Calculated properties

| Crystal | System | Functional | Remark | Minimum Ga–O bond length [Å] | Largest bond length d(Ga–O) [Å] | r(Ga_surf–N_ads) [Å] |
|---|---|---|---|---|---|---|
| hydroxylated β-Ga2O3(010) at a terminal OH coverage of 5.8 nm⁻² and a bridging OH coverage of 5.8 nm⁻² | surface Ga atom (bonded to 4 O, and to N of the adsorbate; 1.9 Å below the adsorbate-free surface's top heavy atom) beside the adsorbed product of the step OH* + NH3 → NH2* + H2O, θ = 0.73 nm⁻² | r²SCAN+rVV10 | the product may have lower forms | 1.88 | 2.09 | 1.91 |